Simulation summary

Si0.5Ge0.5(100), with OH on each dimer's Si and H on its Ge, on alternate sides of the row, N atom (bonded to 2 C and Hf; one of 3 alike) of intact adsorbed Hf(NMe2)4, coverage 0.82 per nm²
functional: r2SCAN+rVV10
remark: one random arrangement of the alloy; at best metastable, as a reacted form is lower
distance from N to its nearest bonded C neighbour: 1.44 Å
max. N-C bond distance: 1.45 Å
interatomic distance between bonded N and Hf atoms: 2.03 Å
height above the topmost non-hydrogen atom of the adsorbate-free surface: 3.0 Å

ZrO2(-111) (monoclinic, clean surface), N atom (bonded to 2 C and Ti; one of 2 alike) of intact adsorbed Ti(NMe2)4, adsorbed at a surface density of 0.75 × 10¹⁴ per cm²
functional: r2SCAN+rVV10
distance from N to its nearest bonded C neighbour: 1.44 Å
max. N-C bond distance: 1.45 Å
interatomic distance between bonded N and Ti atoms: 1.95 Å
height above the topmost non-hydrogen atom of the adsorbate-free surface: 2.5 Å

hydroxylated wurtzite ZnO(0001) (5.6 bridging OH/nm²), N atom (in C6H15InN; bonded to 3 C; accepting an H bond from O) of the adsorbed product of the step O-H* + InMe2(dmp) → O-InMe(dmp)* + CH4 (dmp = 3-dimethylaminopropyl), adsorbed at a surface density of 0.92 × 10¹⁴ per cm²
functional: r2SCAN+rVV10
remark: the slab has an unscreened polarization field; the product may have lower forms
distance from N to its nearest bonded C neighbour: 1.45 Å
max. N-C bond distance: 1.46 Å
H···acceptor distance of the hydrogen bond accepted from O: 1.84 Å
height above the topmost non-hydrogen atom of the adsorbate-free surface: 2.4 Å